First-principles data

When tantalum oxide (Ta6O) (C2/m) (under 5 GPa) is calculated with MACE-MPA-0 (machine-learned potential), the volume is 16.4 Å³ per atom.
When Ga3 In1 P3 Sb1 (R3m) is calculated with HISS, the volume is 23.3 Å³ per atom.
When barium silver cadmium arsenide (Ba3Ag2Cd2As4) (P-3m1) is calculated with r²SCAN, the lowest optical phonon at the zone centre (negative if imaginary) is 35.22 cm⁻¹.
When calcium metagermanate (Cmcm) is calculated with r²SCAN, the density is 5.142 g/cm³, the mean distance to the nearest neighbour is 1.997 Å, the lattice constant a is 2.921 Å, the lattice constant b is 9.981 Å, the lattice constant c is 7.121 Å and the mean distance from the Ge site to its 6 nearest neighbours is 1.927 Å. As measured, CaGeO3 (perovskite, Pnma) has a density of 5.17 g/cm³.
We ran r²SCAN on hafnium tin telluride (HfSnTe4) (I-4) and found that its hole mass (harmonic mean over directions) is 0.514 m_e.
When diniobium carbide (P-3m1) ((10-10) biaxial strain, ε = +1.6%) is calculated with AM05, the density of states within about 0.2 eV of the Fermi level is 0.428 states/eV per atom, the mean Fermi velocity is 4.036 10⁵ m/s, the energy relative to the unstrained cell is 5.161 meV/atom and the mean in-plane stress, positive in tension is 5.013 GPa.
We ran HSE on C5 Si4 Sn1 (Imm2) and found that its computed band gap is 1.69 eV.
We ran r²SCAN on intermetallic Sc10CuAu (I4/mmm) (remark: without LO-TO splitting) and found that its top optical phonon is 226 cm⁻¹.
We ran GGA-PBEsol on intermetallic Sc2PtAg (P4/mmm) and found that its energy of formation is -0.78 eV per atom.
When La1 N1 Ru2 Si2 (I4/mmm) ([110] axis strained by +3%, remaining dimensions unchanged) is calculated with r2SCAN+SOC, the density of states within about 0.2 eV of the Fermi level is 0.227 states/eV per atom, the energy relative to the unstrained cell is 11.76 meV/atom and the uniaxial stress, positive in tension is 7.656 GPa.
We ran DD-r2SCANH on YIn3GaN5 (R3m) (on the lattice of ScIn3GaN5) and found that its computed band gap is 1.60 eV.
When intermetallic TaNiGa (I4mm) is calculated with HSE, the elastic constant C13 is 158.3 GPa, the elastic constant C33 is 248.9 GPa, the elastic constant C44 is 118.8 GPa, the Poisson's ratio (Hill average) is 0.314, the longitudinal speed of sound in a polycrystal is 4.954 km/s and the transverse speed of sound in a polycrystal is 2.580 km/s.